Computed values

formula, symmetry, case, method, cell volume per atom [A^3/atom]
Nb₃Ta₂Ti, P4/mmm, "ε_[110] = -1.5%, uniaxial", DFT-r2SCAN, 17.8
Zn₅MgTe₆, P3m1, (10-10)-plane biaxial strain: +1.6%, PET-OMat-S (machine-learned potential), 31.0
Zn₆SeSTe₄, I222, (010)-plane biaxial strain: -1.6%, DFT-r2SCAN, 23.1
Sc₄CS₃, I4/mmm, -, optB86b-vdW, 16.4
Pb₂AcNaSe₄, I4/mmm, -, DFT-r2SCAN, 29.8
Sc₃LuS₃O₄, Amm2, -, MACE-MPA-0+D3(BJ) (machine-learned potential), 14.3
Cu₄TiAgPt₄, Pmmm, (100)-plane biaxial strain: -4.5%, TM, 13.4
InAgPdBa, R3m, -, DFT-r2SCAN, 27.4
ilmenite zinc tin trioxide, -, (0001)-plane biaxial strain: +3%, DFT-r2SCAN, 11.8
InGaP2, P3m1, -1.5% uniaxial strain along [1-100], DFT-PBEsol, 22.5
GaAlPSb, Pmc21, -, DFT-HSE06, 24.5
ordered Ba₀.₂₅Ca₀.₇₅Se, P4/mmm, under 4 GPa pressure, SG4, 26.2